Compound	Symmetry	Case	Theory	Remark	Result	measured
ZnInGaSe₄	I-4	-	r2SCAN + SOC	-	undoped Seebeck coefficient (900 K) -586 μV/K	-
orthorhombic GdScO₃	-	1s core orbital of oxygen	DFT-HSE06	-	binding energy from the valence band top 526.03 eV	-
CuCdAlTe₃	Cm	-	r2SCAN and r2SCAN+rVV10	-	static dielectric constant 10.6	-
ZnMnO(PO₄)	C2/c	at T = 300 K	r2SCAN+U	-	median free path (heat carriers) 2.0 nm; median speed (heat carriers) 2.4 km/s; median lifetime (heat carriers) 0.88 ps	-
β-SnS	-	-	r2SCAN+rVV10	has imaginary modes; without LO-TO splitting	highest zone-center phonon frequency 252 cm-1	-
MgTi₂O₅	Cmc2₁	-	DFT-HSE06	-	electronic permittivity 4.41; refractive index 2.10; birefringence 0.107; reflectance below the gap 0.126; electronic polarisability 11.5 Å³ per formula unit	MgTi2O5 (Cmcm): refractive index = 2.19 (at 589 nm, middle principal value)
Lu₄Hf₃O₁₂	P-1	at T = 600 K	DFT-r2SCAN	-	frequency below which heat is carried in 100 nm grains (50%) 63 cm-1; frequency below which heat is carried in 100 nm grains (90%) 225 cm-1	-
Li₈N₂Se	I4₁md	-	DFT-r2SCAN	-	nearest neighbours (Li–N) 1.92 Å; nearest neighbours (Li–Se) 2.62 Å	-
Mg₂ScCr₃Se₈	R-3m	at T = 300 K	DFT-r2SCAN	-	lattice thermal conductivity (a) 9.1 W/(m K); lattice thermal conductivity (b) 9.1 W/(m K); lattice thermal conductivity (c) 9.8 W/(m K)	-
Ta₂Se₃	P2₁/m	-	DFT-r2SCAN	-	formation energy -0.85 eV/atom	-
NaGaSi₂O₆	C2/c	-	DFT-HSE06	-	electronic permittivity 2.83; refractive index 1.68; birefringence 0.010; reflectance below the gap 0.065; electronic polarisability 9.44 Å³ per formula unit	-
BaLaCuO2(BO3)	P4bm	-	DFT-r2SCAN	-	net magnetic moment 0.00 μB/atom	-